{"compound": "free-standing (-111) slab of monoclinic (P21/c) Hf0.5Zr0.5O2 with 5 cation layers", "system": "Hf and Zr in alternate planes, with 4 × (O replaced by NH) on each face per 44 Å² cell", "method": "one-shot HSE06 on r2SCAN+rVV10 orbitals and geometries", "remark": "not checked against measurements; sensitive to the arrangement of H; the k-mesh can miss a band edge", "ionization energy averaged over both surfaces [eV]": 5.34, "EA (average of both surfaces) [eV]": 0.76}
{"compound": "isolated slab with 8 metal-atom layers built from bulk ferroelectric Pca21 ZrO2 in the (101) orientation", "system": "polar axis c, with 1 × (O added as a peroxide) on each face per 37 Å² cell", "method": "r2SCAN+rVV10", "remark": "the same calculation in HSE06 missed its lab check; it may have no barrier to the lower form; only metastable; the k-mesh can miss a band edge", "bulk-referenced IP on the positive side of the polarization [eV]": 5.84, "bulk-referenced IP on the negative side of the polarization [eV]": 8.71}